- (101) surface of α-cristobalite SiO2 with 4.9 Q³ silanols/nm², band of the bend of OH bonded to Hf and Si (one mode per cell) at the reacting site after the step O-HfCl3* + H2 → O-HfHCl2* + HCl (earlier: HfCl4 binds at O-H and loses Cl as HCl), 1.6 nm² surface cell: HSE06-D3(BJ) (remark: not checked against measurements; the product may have lower forms) infrared intensity (per cell, field normal to the surface) 180 km/mol